We ran MACE-MPA-0 (machine-learned potential) on trigonal V$_{2}$W$_{2}$STe$_{7}$ (P3m1) (remark: doubtful: it includes the strain energy of another functional's geometry) and found that its formation energy is -0.26 eV/atom.

We ran r²SCAN on rhombohedral AuScTe$_{2}$ (R$\bar{3}$m) and found that its formation energy is -0.68 eV/atom.